Computed values

At the optB88-vdW//rev-vdW-DF2 level, HCOOH on Cp-precovered Mo(321) (2.4 Cp/nm²) (in-plane cell area 1.67 nm²) (remark: the same calculation in rev-vdW-DF2 missed its lab check on clean surfaces; the layer has a lower arrangement that the search missed) shows an adsorption energy (negative if bound) of -1.73 eV.